{"formula": "BeCo2Si", "sg": "Fm-3m, No. 225", "case": "(110) slab, 3.8 Å film", "xc": "PBEsol", "surface energy per unit area [J/m2]": 2.79}
{"formula": "CsCl-type PdCu", "case": "(110) slab, 18.8 Å film", "xc": "r2SCAN", "surface energy per unit area [J/m2]": 1.63}
{"formula": "CaAl2Si2", "sg": "P-3m1, No. 164", "case": "(11-20) slab, 4.2 Å film", "xc": "LDA", "remark": "doubtful: it includes the strain energy of another functional's geometry", "surface energy per unit area [J/m2]": 1.03}
{"formula": "KNaI2", "sg": "R-3m, No. 166", "case": "(11-20) slab, 7.1 Å film", "xc": "PET-OMat-S (machine-learned potential)", "surface energy per unit area [J/m2]": 0.16}
{"formula": "YNbO4", "sg": "P2/c, No. 13", "case": "(001) slab, 10.5 Å film", "xc": "RPBE", "remark": "doubtful: it includes the strain energy of another functional's geometry", "surface energy per unit area [J/m2]": 0.56}
{"formula": "Zn4SSe2Te", "sg": "P3m1, No. 156", "case": "(11-20) slab, 6.1 Å film", "xc": "r2SCAN+rVV10", "remark": "doubtful: it includes the strain energy of another functional's geometry", "surface energy per unit area [J/m2]": 0.45}
{"formula": "beta-Sn3N4", "case": "(0001) slab, 5.2 Å film", "xc": "LDA", "remark": "doubtful: it includes the strain energy of another functional's geometry", "surface energy per unit area [J/m2]": 1.82}
{"formula": "In", "sg": "I4/mmm", "case": "(100) surface, 16.8 Å film", "observed": "In (I4/mmm): mean surface energy = 0.63 J/m² (generally measured just below the melting point)", "xc": "r2SCAN+SOC", "remark": "doubtful: it includes the strain energy of another functional's geometry", "surface energy per unit area [J/m2]": 0.38}